Calculated properties

Q: What does HISS give for O vacancy decorated with 2 H atoms near the amorphous HfO₂/amorphous In₃GaZn₂O₈ interface (at a depth of 2.9 Å in amorphous In₃GaZn₂O₈ from interface 1) (remark: one site in one model; includes a wider rearrangement of the stack; a lower structure may be missing; the passivant doesn't stay bonded at the defect; not checked against measurements)?
A: The energy required to remove 2 H as free atoms, with EF at the VBM of amorphous In₃GaZn₂O₈ is 10.13 eV and the total binding energy with respect to 2 isolated H atoms (positive = stable), Fermi level at the middle of the a-In₃GaZn₂O₈ band gap is 6.95 eV.